compound; symmetry; system; theory; result
Hf2TaC3; P-3m1; neutral C vacancy defect (next to 6 Hf), 24-atom simulation cell; DFT (PBEsol); N(E) within ~0.4 eV of EF 0.236 states/eV per atom
Ta4As3P; C2; Sb substituting for As (site 2 of 2), 1 in 12; DFT (r2SCAN); substitution energy E_sub 1.82 eV
(100) Cd4ZnS3Se2 surface; Imm2; 4.1 Å thick; HSE06+D3(BJ); calculated Eg 3.13 eV
Ga3As2Sb; Imm2; -; PBE+D3(BJ); calculated gap between the highest occupied and lowest unoccupied levels 0.067 eV